First-principles data

initially bare monoclinic ZrO2(-111), then modified (O replaced by 2 Cl: 5.3 per nm²), recoil ejection of ZrCl3 from the surface, kick along the outward normal to the group ZrCl3 as a whole, which has 3 Zr-Cl bonds to the surface and whose Zr lies 1.59 Å below the highest atom, 1.33 nm² cell at 0 K by r2SCAN molecular dynamics (remark: not checked against measurements; may be off, as the trajectory didn't conserve energy well) -> estimated outward kinetic energy of the ejected ZrCl4 after a recoil of 2.031 eV 0.01 eV